Simulation summary

TASK gives ZrNF in Pmmn an excess of the minimum direct energy gap over E_g (DFT, TASK functional) of 0.03 eV.
TASK predicts that Al2GeO5 in C2/c has an excess of the minimum direct energy gap over E_g (DFT, TASK functional) of 0.03 eV.
TASK gives YInO2 in R3m an excess of the minimum direct energy gap over E_g (DFT, TASK functional) of 0.35 eV.
TASK predicts that AlSiS in R-3m has an excess of the minimum direct energy gap over E_g (DFT, TASK functional) of 1.37 eV.
TASK predicts that KLiNb2Se4 in P-3m1 has an excess of the minimum direct energy gap over E_g (DFT, TASK functional) of 0.31 eV.
TASK predicts that RaCdSiS4 in Ama2 has an excess of the minimum direct energy gap over E_g (DFT, TASK functional) of 0.00 eV.
TASK predicts that CuScO2 in Pna21 has an excess of the minimum direct energy gap over E_g (DFT, TASK functional) of 0.15 eV.
TASK gives AgCdSbSe4 in I-4 an excess of the minimum direct energy gap over E_g (DFT, TASK functional) of 0.00 eV.